Calculations on Ga2ZnSr in Pnma with r²SCAN yield a mean Bader basin volume (Sr) of 19.9 Å³, a mean Bader basin volume (Zn) of 19.9 Å³ and a mean Bader basin volume (Ga) of 24.8 Å³. Calculations on BaSeS2 in P-421m with HSE yield a theoretical least direct gap of 2.25 eV and a theoretical band gap with spin-orbit coupling of 2.24 eV. With r²SCAN+SOC, we obtain for Sr2OSe in P4/nmm a valence spin splitting of 0.00 meV, a valence spin splitting coefficient α of 0.00 eV Å, a conduction spin splitting of 0.00 meV and a conduction spin splitting coefficient α of 0.00 eV Å. Calculations on SnIrNb in F-43m with r²SCAN yield an energy above hull of 0.0 meV/atom, a cohesive energy of 6.26 eV/atom, a density of 11.24 g/cm³ and a formation energy with spin-orbit coupling of -0.647 eV/atom. With r²SCAN, we obtain for Ir4Hf3Sc in Pmmm a resistivity times mean free path along worst axis of 17.3 ×10⁻¹⁶ Ω m². With r²SCAN, we obtain for Pt2FeZr6 in Amm2 an elastic constant (C11) of 177 GPa, an elastic constant (C12) of 103 GPa, an elastic constant (C13) of 118 GPa, an elastic constant (C22) of 180 GPa, an elastic constant (C23) of 109 GPa and an elastic constant (C33) of 196 GPa. With r²SCAN, we obtain for BaBiO3 in Pm-3m a wavelength (dip in reflectance) of 630 nm and a reflectance (dip in reflectance) of 0.0 %. Calculations on Al2Cu3Mg2 in R-3m with r²SCAN yield a shear modulus of 47.8 GPa, a Young's modulus of 121 GPa, a Poisson ratio of 0.26, a density of 4.48 g/cm³, a hydrostatic bulk modulus of 82.7 GPa and a universal anisotropy index of 0.81.